Computed values

r2SCAN+rVV10 gives the hexagonal C(0001)/SiO2(101) [P4_12_12] interface a shortest interatomic distance across the interface of 2.79 Å and a dipole-induced potential shift at the interface of -1.70 eV. a dielectric-dependent hybrid with spin–orbit coupling gives a β-Al0.25Ga1.75O3/β-Al0.75In0.5Ga0.75O3 heterostructure, strained to β-Ga2O3 (010) a conduction band lineup (β-Al0.75In0.5Ga0.75O3 measured from β-Al0.25Ga1.75O3) of -0.264 eV, a calculated E_g(β-Al0.25Ga1.75O3) of 5.24 eV and a calculated E_g(β-Al0.75In0.5Ga0.75O3) of 4.96 eV.